DFT results

## tetragonal Sr₂PtH₄ in I4/mmm, neutral vacant platinum site, 35-atom supercell, referenced to the pure elements
BEEF-vdW results
remark: doubtful: it includes the strain energy of another functional's geometry
formation energy: 1.89 eV

## BaNb2O6 in C2/m, (010) surface, 7.8 Å film
TASK results
ionization energy: 6.25 eV

## rhombohedral MnCo₃(0001) in R3̄m, 15.8-Å-thick slab
GGA-PBEsol results
remark: doubtful: the cells may be in different spin or electronic states, so their differences needn't come from the stated change
net magnetic moment: 0.63 μB/atom

## trigonal Mg₂SiO₄ in P3̄m1, platinum-for-silicon substitution, 1 out of 6
HSE results
computed widest gap near the Fermi level: 3.958 eV
computed gap between filled and empty levels: 3.958 eV
observed: undoped Mg2SiO4 (forsterite, Pnma): band gap = 7.8 eV

## orthorhombic Sc₃Ir₂Co in Cmmm
r²SCAN results
volume: 16.3 Å³/atom

## monoclinic Ba₈Au₂P(100) in C2/m, 13.2-Å-thick slab
HSE results
computed band gap: 0.00 eV

## tetragonal Mg₅CuZn₄ in P4/mmm, neutral vacant zinc site (8-fold site), 40-atom supercell, referenced to the pure elements
SevenNet-0 (machine-learned potential) results
formation energy: 0.35 eV

## monoclinic ScVP₂O₈ in C2/m
GGA-PBEsol results
volume: 11.2 Å³/atom